Computed values

Si3CGe2 (P3m1), (11-20) surface, 7.3 Å film by PBEsol → work function 4.70 eV
Ni-Ag-Bi compound NiAgBi2 (P-3m1), (10-10) slab, d_slab = 11.1 Å by r2SCAN → work function 4.14 eV
MgLa3Al, (001) film, about 11 Å thick ({110} on the underlying tetragonal axes), with Sm for the outermost La by PBEsol → work function 3.16 eV
Sc-Rh-Au-Cu compound Sc4Rh2AuCu (R-3m), (10-10) slab, d_slab = 5.3 Å by PBEsol → work function 3.45 eV